Simulation summary

Within r2SCAN+rVV10, Li2ThTe3 in C2/m, No. 12 is found to have an electron effective mass m* of 0.59 m_0.
Rb4SrPu3O12 in Im-3m was studied in r²SCAN, where its electron effective mass m* equals 3.40 m_0.